Computed values

TaN [P-6m2, no. 187], cleavage on the (10-10) plane, WC structure, interlayer spacing of 1.70 Å at the cleavage plane before separation, one face N-terminated and the other Ta-terminated by r²SCAN => surface broken bond density D_b 23.6 per nm², constrained (uniaxial-strain) modulus M normal to the plane 677 GPa
Ir [Fm-3m], cleavage on the (111) plane, cut between atomic planes 2.22 Å apart by r²SCAN => surface broken bond density D_b 46.9 per nm², constrained (uniaxial-strain) modulus M normal to the plane 750 GPa
PbTe [Fm-3m], cleavage on the (110) plane, cut between atomic planes 2.31 Å apart, with Pb and Te outermost on both sides by r²SCAN => surface broken bond density D_b 13.2 per nm², constrained (uniaxial-strain) modulus M normal to the plane 76 GPa
NiSi₂ [Fm-3m, no. 225], cleavage on the (111) plane, fluorite structure, cleaved between atomic layers 1.55 Å apart, both surfaces Si-terminated by r²SCAN => surface broken bond density D_b 39.8 per nm², constrained (uniaxial-strain) modulus M normal to the plane 299 GPa